First-principles data

rev-vdW-DF2 predicts that a (110)-cut slab of Rh (about 8 Å thick, with Fe for the outermost Rh) has a D(E) averaged from about 0.2 eV below to about 0.2 eV above EF of 1.343 states/eV per atom, a spin polarisation near the Fermi level of -13.32 % and a largest local magnetic moment (spin contribution) of 2.998 μ_B.
vdW-DF-cx predicts that C1 Cr1 Mo1 N1 in No. 156 (remark: doubtful) has a D(E) averaged from about 0.2 eV below to about 0.2 eV above EF of 0.490 states/eV per atom and a Fermi velocity averaged over the Fermi surface of 4.126 10⁵ m/s.
PBE gives the (110) surface of In1 Li1 O1 in No. 123 (4.1 Å film) a D(E) averaged from about 0.2 eV below to about 0.2 eV above EF of 0.194 states/eV per atom.
r2SCAN gives the (010) surface of Ca2 Ge1 Sn1 in No. 38 (9.3 Å film) a D(E) averaged from about 0.2 eV below to about 0.2 eV above EF of 0.546 states/eV per atom.
SCAN gives C1 Nb1 in No. 216 a D(E) averaged from about 0.2 eV below to about 0.2 eV above EF of 0.419 states/eV per atom and a Fermi velocity averaged over the Fermi surface of 6.076 10⁵ m/s.
PBEsol gives the (100) surface of Hf3 Si2 in No. 127 (10.5 Å film) a D(E) averaged from about 0.2 eV below to about 0.2 eV above EF of 0.866 states/eV per atom.
PBEsol predicts that the (11-20) surface of delafossite PtCoO2 (7.0 Å film) has a D(E) averaged from about 0.2 eV below to about 0.2 eV above EF of 0.587 states/eV per atom.
LDA predicts that Pb3 Si5 in No. 160 has a D(E) averaged from about 0.2 eV below to about 0.2 eV above EF of 0.090 states/eV per atom.
vdW-DF-cx predicts that La1 Li1 Sb2 in No. 129 (remark: doubtful) has a D(E) averaged from about 0.2 eV below to about 0.2 eV above EF of 0.241 states/eV per atom.
LDA predicts that Te2 Zr1 in No. 164 has a D(E) averaged from about 0.2 eV below to about 0.2 eV above EF of 0.337 states/eV per atom and a Fermi velocity averaged over the Fermi surface of 5.574 10⁵ m/s.
r2SCAN predicts that the (110) surface of Ta2V3CN4 in I4/mmm (6.3 Å film) has a D(E) averaged from about 0.2 eV below to about 0.2 eV above EF of 0.619 states/eV per atom.
RPBE predicts that bcc In has a D(E) averaged from about 0.2 eV below to about 0.2 eV above EF of 0.472 states/eV per atom and a Fermi velocity averaged over the Fermi surface of 14.71 10⁵ m/s.
PBE gives the (10-10) surface of Au1 Ni1 in No. 166 (4.1 Å film) a D(E) averaged from about 0.2 eV below to about 0.2 eV above EF of 1.380 states/eV per atom, a spin polarisation near the Fermi level of -73.94 % and a largest local magnetic moment (spin contribution) of 0.839 μ_B.
vdW-DF2 predicts that Al2 Co1 Ni1 in No. 4 has a D(E) averaged from about 0.2 eV below to about 0.2 eV above EF of 0.746 states/eV per atom.
LDA predicts that the (10-10) surface of NiAs-type NiBi (3.6 Å film) has a D(E) averaged from about 0.2 eV below to about 0.2 eV above EF of 1.342 states/eV per atom.
rSCAN gives the (0001) surface of hcp Fe (3.8 Å film) (remark: doubtful) a D(E) averaged from about 0.2 eV below to about 0.2 eV above EF of 1.873 states/eV per atom.
r2SCAN predicts that Nb2 Pt1 Ru1 in No. 123 has a D(E) averaged from about 0.2 eV below to about 0.2 eV above EF of 0.740 states/eV per atom and a Fermi velocity averaged over the Fermi surface of 4.610 10⁵ m/s.
LDA gives the (100) surface of orthorhombic NiGe (10.5 Å film) a D(E) averaged from about 0.2 eV below to about 0.2 eV above EF of 0.434 states/eV per atom.
LDA predicts that a (11-20)-cut slab of Cu1 Ni1 (about 7 Å thick ({110} on the underlying cubic axes), with Pt for the outermost Cu) has a D(E) averaged from about 0.2 eV below to about 0.2 eV above EF of 1.352 states/eV per atom, a spin polarisation near the Fermi level of -66.05 % and a largest local magnetic moment (spin contribution) of 0.729 μ_B.
WC gives the (010) surface of As1 P1 Ru2 in No. 31 (16.9 Å film) a D(E) averaged from about 0.2 eV below to about 0.2 eV above EF of 0.745 states/eV per atom.
revPBE gives a (111)-cut slab of Ag (about 12 Å thick) a D(E) averaged from about 0.2 eV below to about 0.2 eV above EF of 0.275 states/eV per atom.
PBEsol predicts that a (001)-cut slab of Au1 Cu5 (about 13 Å thick ({111} on the underlying cubic axes)) has a D(E) averaged from about 0.2 eV below to about 0.2 eV above EF of 0.283 states/eV per atom.
optB88-vdW predicts that As2 Br2 Pt1 Ta1 in No. 6 has a D(E) averaged from about 0.2 eV below to about 0.2 eV above EF of 0.384 states/eV per atom.
PBE+rVV10L gives the (100) surface of RuNiGe2 in P21 (14.3 Å film) a D(E) averaged from about 0.2 eV below to about 0.2 eV above EF of 0.465 states/eV per atom.